formula; space group; system; method; remark; result
tetragonal NbBiPb₂O₆; P4/mmm, #123; -; r²SCAN; -; electronic DOS in a window of about ±0.2 eV centered on the Fermi energy 0.181 states/eV per atom
La3YB4S12; Pm; -; rSCAN; doubtful: it includes the strain energy of another functional's geometry; ΔEf -1.33 eV per atom
tetragonal Cu₈Mn; I4/mmm, #139; lattice parameters set to MnPt₈ values; HSEsol; -; total magnetic moment per atom 0.52 μB per atom
rhombohedral carbonyl sulfide; R3m, #160; external pressure of 4.5 GPa; rVV10; -; min. optical phonon freq. at Γ (imag. as negative) 169.3 1/cm
tetragonal CuAuZn₄; P4/mmm, #123; lattice parameters set to Pd₄AuCu values; rev-vdW-DF2; -; electronic DOS in a window of about ±0.2 eV centered on the Fermi energy 0.231 states/eV per atom
hexagonal TiZr; P-6m2, #187; superlattice with a 1 + 1 repeat; rev-vdW-DF2; -; electronic DOS in a window of about ±0.4 eV centered on the Fermi energy 1.291 states/eV per atom
monoclinic scandium oxysulfide; C2/c, #15; -; HSE06; -; computed Eg^dir 3.762 eV
rhombohedral HgCd₄Se₅; R3m, #160; -; Stillinger-Weber (force field); without LO-TO splitting; highest optical phonon frequency at Γ 258 1/cm
HfZrSSe2Te; P1; -; r2SCAN+D3(BJ); -; "density ρ 6.120 g cm⁻³; mean nearest-neighbour (NN) spacing 2.640 Å; a-axis lattice constant 7.453 Å; b 7.454 Å; unit-cell parameter c 7.569 Å; average distance between Zr and its 6 nearest neighbours 2.711 Å"
cassiterite (tin dioxide); -; biaxial ε∥ = +0.75%, (100) plane; PBEsol+D3(BJ)-ATM+SOC; -; "E_strain 1.083 meV/atom; direction-averaged in-plane stress σip (positive for tension) 1.923 GPa"
orthorhombic ZnCu₂SiSe₂Te₂; Fmm2, #42; +1% [001] uniaxial strain; r²SCAN; -; "a-axis lattice constant 8.062 Å; b 8.188 Å; unit-cell parameter c 11.57 Å; density ρ 5.511 g cm⁻³; mean nearest-neighbour (NN) spacing 2.433 Å; shortest Cu nearest-neighbour distance 2.416 Å"
orthorhombic MoTiN; Imma, #74; -; r²SCAN; -; "dimensionless electron–phonon coupling λel-ph 0.684; electron mean free path λ (300 K) 2.793 nm"